[PBEsol+DMFT] Sn6Nb6Ca (P6/mmm), Ga-on-Sn substitution (Ga_Sn) (site 1 of 3), 1 in every 12 substituted: maximum dynamically screened moment of a d shell in the paramagnetic state = 0.111 μ_B, largest equal-time local magnetic moment of any d shell = 1.745 μ_B
[PBEsol+DMFT] VMnCsCl6 (P312): maximum dynamically screened moment of a d shell in the paramagnetic state = 4.859 μ_B, largest equal-time local magnetic moment of any d shell = 4.873 μ_B
[PBEsol+DMFT] Al3Ru2 (I4/mmm), Ag-on-Ru substitution (Ag_Ru), 1 in every 10 substituted: maximum dynamically screened moment of a d shell in the paramagnetic state = 0.024 μ_B, largest equal-time local magnetic moment of any d shell = 1.371 μ_B
[PBEsol+DMFT] O1-NiO2 (P-3m1): maximum dynamically screened moment of a d shell in the paramagnetic state = 0.025 μ_B, largest equal-time local magnetic moment of any d shell = 1.196 μ_B
[PBEsol+DMFT] A15 V3Sn (Pm-3n), Ge substituting for Sn, 1 in 8: maximum dynamically screened moment of a d shell in the paramagnetic state = 0.428 μ_B, largest equal-time local magnetic moment of any d shell = 1.965 μ_B
[PBEsol+DMFT] NiHfSi2 (P2_1/m): maximum dynamically screened moment of a d shell in the paramagnetic state = 0.017 μ_B, largest equal-time local magnetic moment of any d shell = 0.949 μ_B, quasiparticle mass enhancement 1/Z = 1.018
[PBEsol+DMFT] Fe3Si (Fm-3m), Mn-on-Fe substitution (Mn_Fe) (next to 4 Fe and 4 Si), 8.33% Mn-doped: maximum dynamically screened moment of a d shell in the paramagnetic state = 2.255 μ_B, largest equal-time local magnetic moment of any d shell = 2.546 μ_B
[PBEsol+DMFT] PdPt4CrP (P4/mmm), Ni-on-Pt substitution (Ni_Pt), 1 in every 16 substituted: maximum dynamically screened moment of a d shell in the paramagnetic state = 3.762 μ_B, largest equal-time local magnetic moment of any d shell = 3.952 μ_B